Simulation summary

3C-SiC, Sb-for-C substitution, Δμi = 0 for all elements, relative to the elemental phases
functional: r2SCAN with HSE06 band edges
remark: not converged with the cell's size; not checked against measurements
energy of defect formation with the Fermi level at the gap centre: 6.51 eV
thermodynamically stable charge state at EF = E_VBM + Eg/2: 1 e